DFT results

Cr₅(PO₄)₄ (P-1, No. 2) by HSE06 -> average volume per atom 12 Å^3/atom
TiVH₄ (R-3m, No. 166) by PBEsol -> density 4.39 g/cm3, energy relative to competing phases 11 meV per atom, DOS(E_F) 0.47 per eV per atom
BaB₂Se₄ (Cccm, No. 66) by r2SCAN+rVV10 -> ΔE_f -0.9 eV per atom
Zr₇Ir₃ (P6₃mc, No. 186) by r2SCAN -> average volume per atom 21 Å^3/atom
Li₂CrO₃ (C2/c, No. 15) by r2SCAN+U -> bulk modulus 92 GPa
Mg₃AlN (Pm-3m, No. 221) by r2SCAN -> density 2.38 g/cm3, energy relative to competing phases 334 meV per atom, E_coh 3.02 eV per atom, DOS(E_F) 0.27 per eV per atom
Sc2Co (I4/mcm) by PBEsol+DMFT at 600 K with a fixed double counting, paramagnetic -> calculated paramagnetic-phase band gap from dynamical mean-field theory 0.0 eV, ratio of the DMFT effective mass to the band mass 1.10, Sommerfeld parameter γ per f.u. in dynamical mean-field theory (DMFT) 9.4 mJ/(mol K²), maximum instantaneous local moment along a single axis (DMFT) 1.41 Bohr magnetons, max. long-lived local moment m_z (DMFT, PM phase) 0.10 Bohr magnetons
Nd₅Co₂O₁₂ (C2/m, No. 12) by HSE06 (remark: 4f moments left out) -> largest atomic magnetic moment 1.71 Bohr magnetons, magnetisation μ_0M 0.00 T, E(lowest non-FM order) − E(FM) -2 meV per magnetic atom
TiIrZn (Pnma) by r2SCAN -> density 11.47 g/cm3, energy relative to competing phases 87 meV per atom, E_coh 5.05 eV per atom, DOS(E_F) 0.52 per eV per atom
MnV₂O₅ (Cmcm, No. 63), start: HSE06 by DFT (HSE06) -> HSE06 starting-point band gap for G0W0 3.56 eV
(110)-oriented AgMg₂AlSe₄ surface (Pmn2₁, No. 31) by r2SCAN -> surface formation energy 0.4 J m-2
LaRu₂Ge₂ (I4/mmm, No. 139) by r2SCAN -> density 8.58 g/cm3, energy relative to competing phases -129 meV per atom, E_coh 5.59 eV per atom, DOS(E_F) 0.38 per eV per atom
Y₃TcO₇ (Amm2, No. 38) by r2SCAN -> average volume per atom 13 Å^3/atom
RbHgBi (P6₃/mmc, No. 194) by the relaxation of a second structure type (r2SCAN+rVV10) -> DFT band gap in the half-Heusler structure 0.00 eV
TmCoSi₂ (Cmcm, No. 63) by r2SCAN -> shear modulus 64 GPa, elastic modulus 167 GPa
Cu2ZnCl4 (I-42m) by r2SCAN -> shear modulus 10 GPa, elastic modulus 26 GPa